We ran PBE0-D3(BJ)//ωB97X-D3(BJ) on the gas-phase reaction e + IrF2(OH) → OH⁺ + IrF2 + 2e (remark: not checked against measurements) and found that its thermodynamic threshold energy at 0 K is 15.55 eV. We ran ωB97M-V//ωB97X-D3(BJ) on the gas-phase dissociative electron attachment e⁻ + Mo(NtBu)(OH)2 → Mo(NtBu)(OH) + OH⁻ (remark: not checked against measurements; a ground state's spin is unsure) and found that its thermodynamic threshold energy at 0 K is 2.56 eV. When the gas-phase dissociative electron attachment e⁻ + ZrCpH2 → ZrCpH⁻ + H is calculated with CCSD(T)//ωB97X-D3(BJ) (remark: not checked against measurements; a ground state's spin is unsure), the thermodynamic threshold energy at 0 K is 2.43 eV. When the gas-phase dissociative electron attachment e⁻ + Rh(acac)(C2H4)2 → Rh(C2H4)2 + acac⁻ (acac: acetylacetonato) is calculated with r2SCAN-D4//ωB97X-D3(BJ) (remark: not checked against measurements), the thermodynamic threshold energy at 0 K is 1.19 eV. When the electron-attachment-induced fragmentation of vapor-phase SnHF into SnF⁻ and neutral H is calculated with PBE0-D3(BJ)//ωB97X-D3(BJ) (remark: not checked against measurements), the thermodynamic threshold energy at 0 K is 1.30 eV. We ran ωB97M-V//ωB97X-D3(BJ) on the gas-phase dissociative ionization e⁻ + Mo(O)MeCl → MoMeCl⁺ + O + 2 e⁻ (remark: not checked against measurements; unsure, as CCSD(T) disagrees) and found that its thermodynamic threshold energy at 0 K is 14.52 eV. When the gas-phase reaction e + Zr(GeH3)Cl3 → GeH3⁺ + ZrCl3 + 2e is calculated with B2GP-PLYP-D3(BJ)//ωB97X-D3(BJ) (remark: not checked against measurements), the thermodynamic threshold energy at 0 K is 10.38 eV. When gas-phase negative ion formation via e⁻ + SbCl5 → SbCl4 + Cl⁻ is calculated with B2GP-PLYP-D3(BJ)//ωB97X-D3(BJ) (remark: not checked against measurements), the thermodynamic threshold energy at 0 K is -1.15 eV. We ran r2SCAN-D4//ωB97X-D3(BJ) on the gas-phase dissociative electron attachment e⁻ + NiF(dmap) → Ni(dmap)⁻ + F (dmap: 1-dimethylamino-2-propoxo) (remark: not checked against measurements; a ground state's spin is unsure) and found that its thermodynamic threshold energy at 0 K is 5.02 eV. When the gas-phase dissociative ionization e⁻ + AlMe(NMe3) → AlMe + NMe3⁺ + 2 e⁻ is calculated with ωB97M-V//ωB97X-D3(BJ) (remark: not checked against measurements), the thermodynamic threshold energy at 0 K is 8.25 eV. When the gas-phase dissociative ionization e⁻ + Mo(NtBu)2Me2 → Mo(NtBu)2Me⁺ + CH3 + 2 e⁻ is calculated with B2GP-PLYP-D3(BJ)//ωB97X-D3(BJ) (remark: not checked against measurements), the thermodynamic threshold energy at 0 K is 9.16 eV. We ran r2SCAN-D4//ωB97X-D3(BJ) on the gas-phase dissociative ionization e⁻ + Mo(NtBu)H → Mo(NtBu) + H⁺ + 2 e⁻ (remark: not checked against measurements; a ground state's spin is unsure) and found that its thermodynamic threshold energy at 0 K is 16.98 eV. When the gas-phase dissociative electron attachment e⁻ + AlF(NH2)2 → Al(NH2)2 + F⁻ is calculated with PBE0-D3(BJ)//ωB97X-D3(BJ) (remark: not checked against measurements), the thermodynamic threshold energy at 0 K is 3.39 eV. We ran r2SCAN-D4//ωB97X-D3(BJ) on electron-impact ion-pair formation from gas-phase TeHCl giving TeH⁺ and Cl⁻ (remark: not checked against measurements) and found that its thermodynamic threshold energy at 0 K is 7.97 eV. When electron attachment to an isolated Pd(O2CH)2 molecule with dissociation into neutral Pd(O2CH) and the O2CH⁻ anion is calculated with r2SCAN-D4//ωB97X-D3(BJ) (remark: not checked against measurements), the thermodynamic threshold energy at 0 K is 0.26 eV. We ran PBE0-D3(BJ)//ωB97X-D3(BJ) on the gas-phase dissociative ionization e⁻ + BMe2(OAc) → BMe(OAc) + CH3⁺ + 2 e⁻ (remark: not checked against measurements) and found that its thermodynamic threshold energy at 0 K is 13.37 eV.